{"compound": "BiAsAl2O6", "space_group": "Pm", "method": "PBE+D3(BJ)", "theoretical band gap E_g [eV]": 3.0}
{"compound": "Bi2SSeTe", "space_group": "#160", "system": "isolated sheet, 1-layer slab", "method": "HSE06@PBE", "theoretical band gap E_g [eV]": 1.5}
{"compound": "CsCl-type MnV", "system": "(1 1 0) slab, 6.0 Å thin film", "method": "DFT-PBE", "remark": "doubtful", "theoretical band gap E_g [eV]": 0.0}
{"compound": "zinc-blende GaP", "space_group": "F-43m", "system": "(110) surface, 9.6 Å film", "method": "HSE06@PBE", "theoretical band gap E_g [eV]": 1.6, "experiment": "bulk GaP (F-43m): band gap 2.26 eV (approximate)"}